Simulation summary

substitutional O at the N dangling-bond site (two Si neighbours) close to the Si₃N₄/Al₀.₂₅Ga₀.₇₅N polar-face interfaces, 1.8 Å into the amorphous Si3N4 from interface 2, the N face, (000-1), of Al0.25Ga0.75N against Si3N4 by DFT-HSE06 (remark: one site in one model; the defect moves or rebonds away from this site) => net spin moment, q = -2 0.00 μ_B, O–Si bond length, the shortest bond of the O atom, in charge state -2 1.535 angstrom, q_IAO(O), charge state -2 -1.00 e
C on O's site near the interface of amorphous Al2O3 on β-Ga2O3(-201), 3.4 Å into the β-Ga2O3 from interface 1 by DFT-r2SCAN (remark: one site in one model; a metastable level in HSE06; includes a wider rearrangement of the stack; an unsure charge correction; its depth differs with its charge; the same calculation in HSE06 missed its lab check) => (+4/+3) trap energy level above the β-Ga₂O₃ valence band (ET − EV) 2.06 eV
corundum (aluminium oxide), nitrogen–calcium complex (NO–CaAl), charge 0, atom: Al with 5 O at 1.77 to 2.16 Å and 1 N at 1.90 Å, 1.9 Å from the defect by r2SCAN ΔSCF (remark: such values missed their lab check, which had only other elements) => binding-energy shift of the Al 2p photoemission peak from its position in the defect-free material -0.21 eV, Al 2p BE shift due to initial-state effects, relative to the perfect lattice -0.17 eV, final-state contribution to the Al 2p core-level shift relative to the perfect crystal -0.04 eV
amorphous ternary oxide containing gallium and zinc in a mole ratio of 1 to 1, Ga atom (bonded to 4 O; 3.85 Å from the defect) (the higher in coupling of 2 such) at an O vacancy (charge +2; the missing O was bonded to 1 Ga and 3 Zn; nearest metals Ga at 2.1 Å, Zn at 2.7 Å, Zn at 2.8 Å, Zn at 2.9 Å and Ga at 3.2 Å) by LAK on r2SCAN geometries (remark: such values missed their lab check; a learned potential made the glass; includes a lasting rearrangement of the glass) => ⁷¹Ga quadrupolar coupling constant C_Q 18.0 MHz
ruthenium monosilicide (RuSi) in Pm3̄m, zinc diffusion by exchange with a vacancy, on Ru's site, paired with a vacancy of Ru by RPBE on r2SCAN geometries (remark: not checked against measurements) => Eb(solute–vacancy), with Eb > 0 for attraction 0.17 eV
amorphous In-Ga-Zn oxide (In:Ga:Zn = 5:1:6), In atom (bonded to 6 O at 2.08 to 2.37 Å), defect-free, quenched sample 7 by r2SCAN with semicore states (remark: such values missed their lab check, which had only other elements; a learned potential made the glass) => ¹¹⁵In quadrupolar coupling constant C_Q 269 MHz
amorphous In-Ga-Zn oxide (In:Ga:Zn = 1:3:2), O atom (bonded to 2 In and 2 Ga; 3.88 Å from the defect) at an O vacancy (charge +2; the missing O was bonded to 2 Ga and 1 Zn; nearest metals Ga at 2.0 Å, Zn at 2.2 Å, Ga at 2.2 Å, Ga at 2.9 Å and Ga at 2.9 Å) by HSE06 on r2SCAN geometries (remark: such values missed their lab check; a learned potential made the glass) => ¹⁷O quadrupole coupling constant (C_Q) -2.75 MHz
clean Si₀.₅Ge₀.₅(100)-p(2×2) with buckled dimers, surface Si atom (bonded to Si and 2 Ge, and to N of the adsorbate; 0.6 Å below the adsorbate-free surface's top heavy atom) beside intact adsorbed Hf(NMe2)4, coverage 0.82 per nm² by r2SCAN+rVV10 (remark: one random arrangement of the alloy; a bond of the surface opens) => Si–Si bond length 2.34 angstrom, shortest Si–Ge bond length 2.41 angstrom, largest bond length d(Si–Ge) 2.46 angstrom, r(Si_surf–N_ads) 1.86 angstrom